Simulation summary

r2SCAN+rVV10 gives Al- and Ta-codoped o-ZrO2 (Pca2₁), Al at 6.25% and Ta at 6.25% of the cation sublattice (cell and ions relaxed to zero stress, single Zr28Al2Ta2O64 SQS cell, single-domain state, 1 along the long axis, 3 along P measured from the fluorite phase) (remark: not checked against measurements) an elastic constant C11 of 320 GPa, an elastic constant C22 of 377 GPa, an elastic constant C33 of 380 GPa, an elastic constant C23 of 126 GPa, an elastic constant C13 of 91 GPa and an elastic constant C12 of 120 GPa.
PBE0-D3(BJ)//ωB97X-D3(BJ) gives the gas-phase ion-pair formation e⁻ + WCp(CO)2 → WCp(CO)⁻ + CO⁺ + e⁻ (remark: not checked against measurements; a ground state's spin is unsure) a thermochemical threshold energy at 0 K of 15.55 eV.
transition-state theory on ωB97M-V//PBE0-D3(BJ) predicts that the gas-phase reaction Fe(iPr-amd)3 + H2O → Fe(OH)(iPr-amd)2 + HiPr-amd (iPr-amd: N,N'-diisopropylacetamidinato) (remark: not checked against measurements; a ground state's spin is unsure; the barrier from the reactants' complex may be much higher) has a log10 of the rate per molecule in s⁻¹ under 100 Pa of the co-reactant (200 °C) of -3.8, a log10 of the rate per molecule in s⁻¹ under 100 Pa of the co-reactant (300 °C) of -2.9 and a log10 of the rate per molecule in s⁻¹ under 100 Pa of the co-reactant (400 °C) of -2.3.
r2SCAN+rVV10 on rescaled r2SCAN geometries predicts that interstitial hydrogen (H_i) in Pd [Fm-3m, No. 225] (1 bar H2 atmosphere, in the absence of compound formation) (remark: run without spin, though r2SCAN would give the crystal moments; beyond the dilute limit, so only a formal value) has a log10 of the solubility in H atoms per host atom (100 °C) of 0.4, a log10 of the solubility in H atoms per host atom (400 °C) of -0.7 and a log10 of the solubility in H atoms per host atom (800 °C) of -1.2.
PBEsol ΔSCF on r2SCAN geometries gives the carbon-hydrogen pair (C_Ge–H_i) in diamond-cubic Ge [Fd-3m, No. 227] (at the measured lattice, charge -1, atom: C with 1 H at 1.10 Å and 3 Ge at 2.05 Å, part of the defect) (remark: such values missed their lab check; one k-point can split like atoms by about 0.3 eV; less sure, as charge may have moved towards the hole) a core-level C 1s binding-energy shift (relative to C on Ge's site at charge 0) of -0.72 eV.
PBEsol on r2SCAN+rVV10 geometries predicts that Yb dopant on the Al sublattice at the (21-30)-plane 180° domain wall in wurtzite AlN (IDB* inversion domain boundary, kinks every 2½ unit cells, wall step by motion of these kinks, defect charge 0, 1 defect per 82 Å² of wall) (remark: not checked against measurements) has a barrier for the wall to step through the defect (easier direction) of 0.741 eV, a barrier for the wall to step through the defect (harder direction) of 0.766 eV, a highest overall climb for the wall to pass the defect (easier direction) of 1.058 eV, a highest overall climb for the wall to pass the defect (harder direction) of 1.082 eV and a barrier for the same area of wall without the defect of 0.940 eV.
r2SCAN+rVV10 gives AlN(10-10) from a bare start, with 3.2 N per nm² substituted, each by 3 F (0.93 nm² surface cell) (remark: from a provisional projection) a mean F-Al ICOHP (added F bonded to 1 Al) of -7.90 eV and a mean F-Al bond order ICOBI (added F bonded to 1 Al) of 0.67.
r2SCAN+rVV10//rev-vdW-DF2 predicts that the reaction IrH(PF3)4(g) + 1/3 Si3H8(g) → IrSi(s) + 4 PF3(g) + 11/6 H2(g) (remark: this method missed its lab check, putting depositions too far uphill) has an electronic reaction energy of 1.36 eV, a reaction free energy with each gas at 1 bar (200 °C) of -2.03 eV, a reaction free energy with each gas at 1 bar (300 °C) of -2.66 eV and a reaction free energy with each gas at 1 bar (400 °C) of -3.28 eV.
LC-ωPBE-D3(BJ)/SMD//B3LYP-D4 gives the aqueous cleavage of the Si-C bond of Si(OH)3-CH2CH2SiH3 (a cluster model of SiC or SiCO) by OH⁻ (3 further explicit waters, etchant at 1 mol/L, associative path) (remark: this method missed its lab check; the change with temperature is unreliable) a log10 of the Eyring rate per bond in s⁻¹ (80 °C, 1 mol/L of etchant) of -11.1.
optB86b-vdW on r2SCAN geometries gives solute Ga atoms in TiAl3 [I4/mmm, No. 139] (chemical potentials bounded by the elemental phases or spontaneous vacancy formation, competing compounds not considered) (remark: the same calculation in r2SCAN missed its lab check; this route is in doubt) an equilibrium activation energy of diffusion by Al vacancies, from its most stable site (Ti-rich) of 2.67 eV and an equilibrium activation energy of diffusion by Al vacancies, from its most stable site (Al-rich) of 3.20 eV.
ωB97X-D3(BJ) gives gaseous W(tBu)Cl5⁻ (doublet, anion of: (tert-butyl)pentachlorotungsten) a lowest Hirshfeld spin population on one Cl atom of 0.01 and a highest Hirshfeld spin population on one Cl atom of 0.07.
optB88-vdW//rev-vdW-DF2 gives bond scission in SiCl2I* yielding SiCl2* + I* on hexagonal MoSi2(10-11) terminated by Si atoms (remark: the same calculation in rev-vdW-DF2 missed its lab check; the surface itself rearranges) an activation barrier from the adsorbed reactant of 0.12 eV.
ωB97M(2)//PBE0-D3(BJ) predicts that the gas-phase reaction SnCl3(NEtMe) → SnCl2(NEtMe) + Cl has a bond dissociation enthalpy at 298 K of 332.8 kJ/mol.
transition-state theory with Eckart tunneling on ωB97M-V//ωB97X-D3(BJ) gives the gas-phase oxidative addition Rh(acac) + H2O → RhH(acac)(OH) (acac: acetylacetonate) (remark: this method missed its lab check on rates; a ground state's spin is unsure; needs a change of spin, so may be far slower; may be far slower at low pressure) a log10 of the reaction probability per collision (100 °C, singlet path, high-pressure limit) of -6.4, a log10 of the reaction probability per collision (200 °C, singlet path, high-pressure limit) of -6.1, a log10 of the reaction probability per collision (300 °C, singlet path, high-pressure limit) of -5.9 and a log10 of the reaction probability per collision (400 °C, singlet path, high-pressure limit) of -5.7.
harmonic transition-state theory on RPBE//rev-vdW-DF2 predicts that the surface reaction MoO2(C2H5)I(ads) + H(ads) → MoO2I(ads) + C2H6(ads) on Mo(110) (remark: only an estimate, as no saddle converged) has a log10 of the forward rate constant in s⁻¹ (200 °C, per site at unit coverages) of 12.1, a log10 of the forward rate constant in s⁻¹ (300 °C, per site at unit coverages) of 12.8 and a log10 of the forward rate constant in s⁻¹ (400 °C, per site at unit coverages) of 13.1.
r2SCAN+rVV10 gives La- and Ta-codoped o-HfO2 (Pca2₁), La at 6.25% and Ta at 6.25% of the cation sublattice ((001) film with εxx = εyy = +2% in the film plane, one quasirandom Hf28La2Ta2O64 supercell, monodomain, index 1 for the long axis, index 3 for the polarization direction relative to fluorite) (remark: not checked against measurements) an elastic constant C44 of 86 GPa, an elastic constant C55 of 65 GPa and an elastic constant C66 of 102 GPa.
scalar-relativistic r2SCAN predicts that an isolated pair of neutral Be and Co atoms (lowest electronic state found, the interaction energy over the bare nuclei's repulsion) (remark: not checked against measurements; r2SCAN's free Co atom has a configuration that isn't the lowest in CCSD(T)) has a screening function (0.6 Å apart) of 0.0516, a screening function (0.7 Å apart) of 0.0336, a screening function (0.8 Å apart) of 0.0217, a screening function (0.9 Å apart) of 0.0143, a screening function (1 Å apart) of 0.00974 and a screening function (1.1 Å apart) of 0.00624.
rev-vdW-DF2 gives Co(CH2CHCH2)(CO)3 adspecies on the Si termination of CoSi2(111) (remark: an adsorbed state has a lower form, perhaps behind a barrier) a zero-point energy change on adsorption of 0.01 eV, a net Bader charge on the adsorbate of -0.01 e, a work function change on adsorption (one adsorbate per 1.49 nm²) of -0.16 eV and a highest harmonic wavenumber of the adsorbate of 3125 cm-1.
HSE06 on r2SCAN+rVV10 geometries predicts that polar orthorhombic HfO2 whose cation sites are 6.25% Al and 6.25% Y, with 3.12% of the O sites vacant to compensate (zero stress, single Hf28Al2Y2O62 SQS cell, homogeneous polarization switching with polar and spacer layers interchanged) (remark: the polar phase is strongly distorted) has a computed band gap (at the transition state) of 5.6 eV.
rev-vdW-DF2//r2SCAN+rVV10 gives adsorbed HBr on 4H-SiC(0001):H with every surface Si site bearing one H (adsorbed without dissociation, 1.02/nm²) (remark: not checked against measurements) an adsorption energy (negative if bound) of -0.13 eV.
PBE0-D3(BJ) on r2SCAN+rVV10 geometries gives the reaction Si-CH3 + H2O → Si-OH + CH4 of one molecule with one Si-CH3 bond in amorphous hydrogenated silicon carbonitride (a-SiCN:H) containing 39 at.% hydrogen (Si36N22C28H54 model) (for one typical 1.87 Å bond joining the target Si (neighbors: 1 H, 3 C) to the leaving C (neighbors: 3 H, 1 Si, angles to this bond 105°, 113° and 114°)) (remark: not checked against measurements; the glass is a bond-switching model) an energy of the molecule beside the bond before it reacts (relative to the free gas and the empty glass) of -0.41 eV.
r2SCAN predicts that polar orthorhombic (Pca21) Hf0.5Zr0.5O2 with Ti on 18.8% of the cation sites (stress-free, one quasi-random Hf13Zr13Ti6O64 cell, uniform polarization reversal with oxygen crossing the cation planes, through Pbcm) (remark: the same calculation in r2SCAN+rVV10 missed its lab check; real films switch at far lower fields) has an intrinsic coercive field from the path's steepest slope (forward) of 12.9 MV/cm and an intrinsic coercive field from the path's steepest slope (backward) of 13.4 MV/cm.
harmonic transition-state theory on optB88-vdW//rev-vdW-DF2 gives splitting of Ru(PF2)(PF3)* into co-products Ru(PF3)* and PF2* on the (0001) face of ruthenium (remark: the same calculation in rev-vdW-DF2 missed its lab check on barriers; a bond is so stretched that an adsorbate may be little more than its pieces; a ligand is bound by another atom than usual) a log10 of the backward rate constant in s⁻¹ (300 °C, per site at unit coverages) of 5.7.
HSE06 gives interstitial phosphorus (P_i) in C-type Sc2O3 (remark: a lower state may be missing; the guest may have taken a host atom's site; this method missed its lab check) a lowest stable charge of -3 e.
transition-state theory on r2SCAN+rVV10 predicts that the reaction Hf(NMe2)4 → C8H23HfN4* + H* (by C-H scission; Hf(NMe2)4 = tetrakis(dimethylamido)hafnium) at a full inhibitor layer of butyl(dimethylamino)dimethylsilane (bound by SiMe2(nBu)(NMe2) → SiC8H20N* + ½ H2; 1.3 per nm²), less one molecule per cell, on bare copper(111) (1.48 nm² periodic slab, gas held at 10 Pa) (remark: not checked against measurements; with estimated vibrations) has a Arrhenius activation energy of the reaction from the adsorbed state (250 °C) of 0.98 eV, a log10 of the prefactor of the reaction from the adsorbed state in s⁻¹ (250 °C) of 13.1, a log10 of the rate constant of the reaction from the adsorbed state in s⁻¹ (250 °C) of 3.7 and a log10 of the reaction probability per collision (250 °C) of -5.4.
transition-state theory on rev-vdW-DF2//r2SCAN+rVV10 predicts that MoCl5 adsorbed on a full inhibitor layer of butanethiol (bound by BuSH + OH* → C4H9S* + H2O; 5.6 per nm²), less one molecule per cell, on Cu2O(100) with a bridging OH density of 5.6 nm⁻², as a model of the native oxide on Cu (1.43 nm² periodic slab, gas held at 10 Pa) (remark: not checked against measurements; with estimated vibrations) has a log10 of the equilibrium fractional coverage by the intact molecule, ignoring reactions (400 °C) of -7.3.
r2SCAN on rescaled RPBE geometries gives N trapped at a vacancy in Fe [Im-3m] (ferromagnetic, vacancies in equilibrium, under 1 bar each of NH3 and H2, if no compound forms) (remark: not checked against measurements; this functional tends to overestimate metals' moments) a log10 of the solubility in N atoms per host atom (100 °C) of -25.5, a log10 of the solubility in N atoms per host atom (400 °C) of -13.2 and a log10 of the solubility in N atoms per host atom (800 °C) of -7.3.
ωB97M-V/C-PCM//B3LYP-D4 gives the rupture of the Si–N linkage upon OH⁻ attack on Si(NH2)2F–N(SiH3)2 (a molecular model of silicon nitride) in aqueous media (3 additional explicit water molecules, 1 M etchant, associative mechanism) (remark: this method missed its lab check) a Gibbs energy of the reactant complex relative to the separated reactants (25 °C) of 41.1 kJ/mol, a Gibbs energy of the first transition state relative to the separated reactants (Si-O forms and H transfer, 25 °C) of 48.9 kJ/mol, a Gibbs energy of the intermediate relative to the separated reactants (adduct, 25 °C) of -9.6 kJ/mol, a Gibbs energy of the second transition state relative to the separated reactants (Si-N breaks, 25 °C) of 37.2 kJ/mol and a Gibbs energy of the product complex relative to the separated reactants (25 °C) of -28.4 kJ/mol.
r2SCAN gives O at the coincidence interface of Al(111) with Ti-terminated TiN(111) (most stable interstitial site, one solute atom per 0.90 nm², matched at 13:12 surface cells, rotated by 16.1°, TiN strained by -1.7% and -1.7%) (remark: not checked against measurements; an idealized interface, with no sites tried inside the TiN) a segregation energy from an interstitial site in bulk Al (negative if bound) of -0.26 eV.
PBEsol ΔSCF on r2SCAN geometries gives the silicon–vacancy pair (Si_C–V_C) in diamond (C) (charge -2, atom: Si with 6 C at 1.95 to 1.96 Å, part of the defect) (remark: such values missed their lab check; the frozen core may make Si's shifts 10 to 20% too large) a core-level Si 2p binding-energy shift (relative to Si on C's site at charge 0) of -1.93 eV.
r2SCAN+rVV10 gives host Zn-O bond close to the interface of an amorphous Al2O3 film on amorphous InGa3Zn2O8 (1.6 Å into the amorphous InGa3Zn2O8 from interface 1, total charge 0, reaction: Zn-O + H2O → Zn-OH + H-O) (remark: one path at one site in one model; the bonds that change differ from those named; not checked against measurements) a forward barrier of 0.80 eV, a reverse barrier of 0.50 eV and a reaction energy (final less initial state) of 0.30 eV.
LC-ωPBE-D3(BJ)/SMD//B3LYP-D4 predicts that the aqueous cleavage of the Si-F bond of Si(OH)3-F by water (helped by NH4⁺) (3 additional explicit water molecules, 1 M etchant, associative mechanism) (remark: this method missed its lab check; in ωB97M-V/SMD it lies below a neighboring minimum, so is no barrier from that side) has a Gibbs energy of the second transition state relative to the separated reactants (H transfer, 25 °C) of 44.7 kJ/mol.